DFT results

isolated neutral He–Fe atom pair, lowest electronic state found, relative to the separated-atom limit by scalar-relativistic ωB97M-V (remark: not checked against measurements) -> pair potential V(r) at r = 0.25 Å 754.5 eV, pair potential V(r) at r = 0.3 Å 492.0 eV, pair potential V(r) at r = 0.35 Å 331.5 eV, pair potential V(r) at r = 0.4 Å 230.3 eV, pair potential V(r) at r = 0.45 Å 164.7 eV, pair potential V(r) at r = 0.5 Å 121.0 eV
isolated neutral Cl–As atom pair, lowest electronic state found, relative to the separated-atom limit by scalar-relativistic ωB97M-V (remark: not checked against measurements) -> pair potential V(r) at r = 0.2 Å 10483.1 eV, pair potential V(r) at r = 0.25 Å 6445.6 eV, pair potential V(r) at r = 0.3 Å 4167.4 eV, pair potential V(r) at r = 0.35 Å 2836.1 eV, pair potential V(r) at r = 0.4 Å 2022.6 eV, pair potential V(r) at r = 0.45 Å 1493.1 eV
isolated neutral Cd–Hf atom pair, lowest electronic state found, relative to the separated-atom limit by scalar-relativistic ωB97M-V (remark: not checked against measurements; lacks spin-orbit coupling, which matters here) -> pair potential V(r) at r = 1.1 Å 161.7 eV, pair potential V(r) at r = 1.2 Å 105.7 eV, pair potential V(r) at r = 1.3 Å 70.11 eV, pair potential V(r) at r = 1.4 Å 47.01 eV, pair potential V(r) at r = 1.5 Å 31.93 eV, pair potential V(r) at r = 1.6 Å 21.96 eV
an isolated pair of neutral B and P atoms, lowest electronic state found, relative to the separate atoms by scalar-relativistic r²SCAN (remark: not checked against measurements) -> pair potential V(r) at r = 1.3 Å 1.311 eV, pair potential V(r) at r = 1.4 Å -1.094 eV, pair potential V(r) at r = 1.5 Å -2.548 eV
isolated neutral Si–Os atom pair, lowest electronic state found, relative to the separated-atom limit by scalar-relativistic MP2 (remark: not checked against measurements; lacks spin-orbit coupling, which matters here) -> pair potential V(r) at r = 0.9 Å 186.7 eV, pair potential V(r) at r = 1 Å 115.3 eV, pair potential V(r) at r = 1.1 Å 71.18 eV, pair potential V(r) at r = 1.2 Å 43.55 eV, pair potential V(r) at r = 1.3 Å 26.91 eV, pair potential V(r) at r = 1.4 Å 15.34 eV
isolated neutral C–Ti atom pair, lowest electronic state found, relative to the separated-atom limit by scalar-relativistic LDA (remark: not checked against measurements) -> pair potential V(r) at r = 0.35 Å 836.7 eV, pair potential V(r) at r = 0.4 Å 601.7 eV, pair potential V(r) at r = 0.45 Å 446.6 eV, pair potential V(r) at r = 0.5 Å 336.5 eV, pair potential V(r) at r = 0.6 Å 188.8 eV, pair potential V(r) at r = 0.7 Å 103.0 eV
isolated neutral F–Y atom pair, lowest electronic state found, relative to the separated-atom limit by scalar-relativistic MP2 (remark: not checked against measurements) -> pair potential V(r) at r = 1 Å 47.39 eV, pair potential V(r) at r = 1.1 Å 27.26 eV, pair potential V(r) at r = 1.2 Å 14.52 eV, pair potential V(r) at r = 1.3 Å 6.120 eV, pair potential V(r) at r = 1.4 Å 0.555 eV, pair potential V(r) at r = 1.5 Å -3.047 eV
isolated neutral Pt–Au atom pair, lowest electronic state found, relative to the separated-atom limit by scalar-relativistic r²SCAN (remark: not checked against measurements) -> pair potential V(r) at r = 1 Å 344.3 eV, pair potential V(r) at r = 1.1 Å 216.9 eV
isolated neutral K–Au atom pair, lowest electronic state found, relative to the separated-atom limit by scalar-relativistic MP2 (remark: not checked against measurements) -> pair potential V(r) at r = 0.4 Å 4013.0 eV, pair potential V(r) at r = 0.45 Å 2838.1 eV, pair potential V(r) at r = 0.6 Å 1158.7 eV, pair potential V(r) at r = 0.7 Å 679.0 eV, pair potential V(r) at r = 0.8 Å 403.1 eV, pair potential V(r) at r = 0.9 Å 245.9 eV
isolated neutral Mn–Br atom pair, lowest electronic state found, relative to the separated-atom limit by scalar-relativistic ωB97M-V (remark: not checked against measurements) -> pair potential V(r) at r = 0.25 Å 9145.7 eV, pair potential V(r) at r = 0.3 Å 5999.1 eV, pair potential V(r) at r = 0.35 Å 4099.6 eV, pair potential V(r) at r = 0.4 Å 2781.7 eV, pair potential V(r) at r = 0.45 Å 1952.0 eV, pair potential V(r) at r = 0.5 Å 1418.1 eV
an isolated pair of neutral P and Tc atoms, lowest electronic state found, relative to the separate atoms by scalar-relativistic ωB97M-V (remark: not checked against measurements) -> pair potential V(r) at r = 1.8 Å -1.818 eV, pair potential V(r) at r = 2 Å -2.843 eV
isolated neutral Be–Mg atom pair, lowest electronic state found, relative to the separated-atom limit by scalar-relativistic PBE0 (remark: not checked against measurements) -> pair potential V(r) at r = 0.05 Å 9945.3 eV, pair potential V(r) at r = 0.07 Å 6378.2 eV, pair potential V(r) at r = 0.1 Å 3826.6 eV, pair potential V(r) at r = 0.125 Å 2697.4 eV, pair potential V(r) at r = 0.15 Å 1986.4 eV, pair potential V(r) at r = 0.2 Å 1185.7 eV